{"formula": "Sc2AgZn3", "sg": "Pmm2", "xc": "r²SCAN", "second-order elastic constant C11 [GPa]": 112, "second-order elastic constant C12 [GPa]": 57.4, "second-order elastic constant C13 [GPa]": 42.8, "second-order elastic constant C22 [GPa]": 165, "second-order elastic constant C23 [GPa]": 72.1, "second-order elastic constant C33 [GPa]": 181}
{"formula": "Ti2V3C4", "sg": "C2/m", "xc": "r²SCAN", "Ti-3d N(E_F) per eV per Ti atom": 0.58, "V-3d N(E_F) per eV per V atom": 0.73, "C-2p N(E_F) per eV per C atom": 0.086}